Q: What does HSEsol give for the (110) surface of ZB GaAs (slab thickness = 4.0 Å)?
A: The ionisation energy is 5.7 eV.
In experiments on it, the ionisation energy is 5.4 eV (single crystal, (110) face, cleaved surface, photoelectric yield spectra).